Calculated properties

r²SCAN predicts that a palladium atom occupying a bismuth lattice site (PdBi) (site 2 of 2) in rhombohedral barium bismuth oxide (1/8 substitution) has a ΔE_sub of 1.7 eV.
PET-OMat-S (machine-learned potential) predicts that a silver atom occupying a germanium lattice site (AgGe) in Ge₂N₂O in Cm (1/12 substitution) has a ΔE_sub of 7.0 eV.
optB88-vdW predicts that Na substituting for Ag (site 1 of 2) in Rb2Ag2GeS4 in C2/c (1 in 8) (remark: doubtful: it includes the strain energy of another functional's geometry) has a ΔE_sub of -1.6 eV.
r²SCAN predicts that a silver atom occupying a zinc lattice site (Ag_{Zn}) (site 2 of 2) in Zn₃V₂O₈ (trizinc divanadate) in Cmce (1/6 substitution) has a ΔE_sub of 3.7 eV.
HSE gives Fe substituting for Al (site 3 of 8) in Ti2TaMoAl8 in Pmm2 (1 in 16) (remark: doubtful: it includes the strain energy of another functional's geometry) a ΔE_sub of 0.3 eV.
r²SCAN gives a sulfur atom occupying a nitrogen lattice site (SN) (next to 3 Mo and 2 Zr) in ZrMoN₂ in P6̄m2 (1/16 substitution) a ΔE_sub of 0.8 eV.
MACE-MPA-0 (machine-learned potential) gives a manganese atom occupying a platinum lattice site (MnPt) in A15 Cr₃Pt (1/8 substitution) a ΔE_sub of 0.6 eV.
r²SCAN+D3(BJ)-ATM predicts that an aluminum atom occupying a silicon lattice site (AlSi) (12-fold site) in Ti₁₀Si₇ in P3̄1m (1/14 substitution) has a ΔE_sub of 1.3 eV.
HSE gives Bi substituting for Sn in PtCuZn3Sn2 in P63/mmc (1 in 12) a ΔE_sub of 0.6 eV.
SevenNet-l3i5 (machine-learned potential) gives a cadmium atom occupying an indium lattice site (CdIn) (site 2 of 3) in Pt₃In₂ in P6₃/mmc (1/16 substitution) a ΔE_sub of 0.5 eV.
PET-OMAD-S (machine-learned potential) predicts that B substituting for Ge in Cu2GeTe3 in Cm (1 in 5) has a ΔE_sub of 0.9 eV.
SevenNet-0 (machine-learned potential) gives a niobium atom occupying a titanium lattice site (NbTi) (6-fold site) in Ti₂Co in Fd3̄m (1/16 substitution) a ΔE_sub of 0.7 eV.
GGA-PBEsol gives a platinum atom occupying a cobalt lattice site (PtCo) in MgLaCoAl₂ in P4/mmm (1/8 substitution) a ΔE_sub of -0.9 eV.
DFT-LDA predicts that an indium atom occupying a germanium lattice site (InGe) in kesterite-type Cu₂ZnGeTe₄ (1/5 substitution) (remark: doubtful: it includes the strain energy of another functional's geometry) has a ΔE_sub of -0.6 eV.
PET-OMat-S (machine-learned potential) predicts that Pd substituting for Ni in Rh3NiZn4 in P4/mmm (1 in 4) has a ΔE_sub of -0.6 eV.
GGA-PBEsol gives an antimony atom occupying a phosphorus lattice site (SbP) (next to 1 Al, 2 Ga and 1 In) in ordered In₀.₁₂₅Ga₀.₅Al₀.₃₇₅P in P4̄2m (1/16 substitution) a ΔE_sub of 1.1 eV.
r²SCAN+D3(BJ)-ATM predicts that a tin atom occupying an indium lattice site (SnIn) (site 2 of 2) in Sc₁₂ZrIn₃ in P4/mmm (1/6 substitution) (remark: doubtful: it includes the strain energy of another functional's geometry) has a ΔE_sub of -0.5 eV.
MACE-MPA-0 (machine-learned potential) predicts that a vanadium atom occupying a lead lattice site in rock-salt lead monotelluride in Fm3̄m (1/16 substitution) has a ΔE_sub of 1.1 eV.
MACE-MPA-0 (machine-learned potential) gives a rhodium atom occupying a gallium lattice site (RhGa) in chalcopyrite copper thiogallate in I4̄2d (1/8 substitution) a ΔE_sub of 1.9 eV.
DFT-LDA predicts that N substituting for C in Ta3ZnC2 in P63/mmc (1 in 16) (remark: doubtful: it includes the strain energy of another functional's geometry) has a ΔE_sub of -1.3 eV.
DFT-LDA predicts that B substituting for Si (site 1 of 4) in Ge2Si2C in Imm2 (1 in 20) (remark: doubtful: it includes the strain energy of another functional's geometry) has a ΔE_sub of -0.6 eV.
r²SCAN predicts that a cadmium atom occupying an aluminum lattice site (CdAl) in Y₃CuAl₃Si₂ in P31m (1/9 substitution) has a ΔE_sub of 0.5 eV.
DFT-LDA gives a sulfur atom occupying a phosphorus lattice site (SP) (site 2 of 4) in In₆GaP₇ in P1 (1/14 substitution) (remark: doubtful: it includes the strain energy of another functional's geometry) a ΔE_sub of -0.1 eV.
PET-OMat-S (machine-learned potential) predicts that a hafnium atom occupying a thorium lattice site (HfTh) in Th₂Fe₁₇H₃ in R3̄m (1/4 substitution) has a ΔE_sub of 0.3 eV.
HSE predicts that a bromine atom occupying an oxygen lattice site (BrO) in α-silver aluminium oxide (1/14 substitution) has a ΔE_sub of 5.2 eV.
HSE gives a mercury atom occupying a cadmium lattice site (HgCd) (site 4 of 7) in Cd₇Se₂Te₅ in R3m (1/21 substitution) (remark: doubtful: it includes the strain energy of another functional's geometry) a ΔE_sub of 0.8 eV.
r²SCAN predicts that I substituting for Te in Ga2S2Te in I41md (1 in 6) has a ΔE_sub of 1.2 eV.
r²SCAN gives Sr substituting for K in KLaTa2O6 in Fm-3m (1 in 4) a ΔE_sub of -0.4 eV.
HSE predicts that a zinc atom occupying an aluminum lattice site (ZnAl) in ZrCuAl₂ in P4/mmm (1/16 substitution) (remark: doubtful: it includes the strain energy of another functional's geometry) has a ΔE_sub of 0.6 eV.
GAM predicts that Ir substituting for Co (8-fold site) in MnCo3Ga4 in P4/mmm (1 in 12) (remark: doubtful: it includes the strain energy of another functional's geometry) has a ΔE_sub of -0.8 eV.
GGA-PBEsol gives a gallium atom occupying a mercury lattice site (GaHg) (site 3 of 3) in Hg₃Zn₃SeTe₅ in Pm (1/6 substitution) (remark: doubtful) a ΔE_sub of 0.3 eV.
PBEsol+D3(BJ) predicts that a gallium atom occupying a zinc lattice site (GaZn) (site 1 of 2) in Cd₄Zn₂STe₅ in P1 (1/6 substitution) (remark: doubtful: it includes the strain energy of another functional's geometry) has a ΔE_sub of 0.6 eV.